| compound | case | theory | remark | shortest S-Mo distance [Å] | Bader charge of the S solute [e] | expansion normal to the boundary, relative to the clean one [Å] |
|---|---|---|---|---|---|---|
| S at the Σ11(113)[1-10] STGB in bcc Mo | interstitial impurity, 3.04 impurity atoms per nm² | DFT-r2SCAN | the solute changed the boundary's structure | 2.37 | -1.27 | 0.32 |